Calculated properties

compound & system & method & remark & log10 of the surface reaction rate constant relative to the adsorbed state, k in s⁻¹, T = 250 °C \\
\hline
amorphous SiO₂ with 4.1 OH per 100 Å² of surface & reaction Ru(dmbd)(CO)3 → Ru(dmbd)(CO)2* + CO (Ru(dmbd)(CO)3 = tricarbonyl(2,3-dimethylbutadiene)ruthenium) at a full inhibitor layer of trimethoxy(propyl)silane (bound by Si(nPr)(OMe)3 + H* → SiC5H13O2* + CH4O; 2.8 per nm²), 1.45 nm² cell, gas at 10 Pa & transition-state theory on HSE06-D3(BJ)//r2SCAN+rVV10 & not checked against measurements; from a constrained structure, not a true saddle; one patch of a glass that a learned potential made; the slab has a lower form; with estimated vibrations & -40.3 \\